wurtzite MgTe in P63mc, No. 186, at 1 gigapascals; rSCAN; calculated energy gap: 3.20 eV; vs experimental value: MgTe (β, wurtzite, P63mc) at ambient pressure: band gap 3.49 eV (direct)
ordered MoSe0.5Te1.5 in P3m1, No. 156, at 4 gigapascals; PBE0@PBE; calculated energy gap: 1.35 eV